Calculated properties

Q: What does r2SCAN+rVV10 give for Hg₈Cd₇MoTe₈Se₈ (space group P1, triclinic)?
A: The largest atom-resolved magnetic moment is 2.51 μ_B, the Js is 0.00 T, the unsigned degree of spin polarisation at EF is 0.00 % and the ferromagnetic stabilization energy relative to the lowest competing magnetic order is -6 meV per magnetic atom.

Task: estimate the r2SCANh result for wurtzite-kesterite Ag₂ZnSiS₄.
Answer: calculated Eg^dir 3.06 eV, calculated band-gap energy (incl. SOC) 2.93 eV, crystallographic density Dx 4.35 g cm⁻³ and formation energy with respect to competing phases -18 meV per atom
Experiment gives it a band gap of 3.28 eV (monoclinic, direct) and a density of 4.366 g/cm³ (monoclinic, calculated from X-ray cell).

Task: estimate the r2SCAN+rVV10 result for EuY2O4 (space group Fd-3m).
Answer: incompressibility 122 GPa

Q: What does DFT-r2SCAN give for FeIrAl₂ (space group P4/mmm, tetragonal)?
A: The E_form is -0.62 eV/atom.